Computed values

TaMoIrCo$_{5}$ (space group Amm2) by DFT (r2SCAN) (remark: doubtful) => total magnetic moment per atom 0.39 Bohr magnetons per atom
zeta-Mn$_{2}$N, +1.2% uniaxial strain along [001] by DFT-PBE => total magnetic moment per atom 1.37 Bohr magnetons per atom
Mn$_{2}$CuAuIn$_{8}$ (space group P422), +1% uniaxial strain along [110] by DFT-PBE => total magnetic moment per atom 0.02 Bohr magnetons per atom
V$_{2}$O$_{2}$Te (space group I4$_{1}$md), at 10 GPa by DFT-PBEsol => total magnetic moment per atom 0.00 Bohr magnetons per atom
Ta$_{6}$Mn$_{4}$Al$_{5}$ (space group P4$_{2}$/mnm) by DFT-PBE => total magnetic moment per atom 0.44 Bohr magnetons per atom
VOTe (space group Pmn2$_{1}$) by DFT (r2SCAN) => total magnetic moment per atom 0.51 Bohr magnetons per atom
NiBi (space group P63/mmc), on the lattice of NiSb by TPSS => total magnetic moment per atom 0.00 Bohr magnetons per atom
Sr$_{3}$ZrRhO$_{7}$ (space group I4mm) by hybrid DFT (HSE06) => total magnetic moment per atom 0.08 Bohr magnetons per atom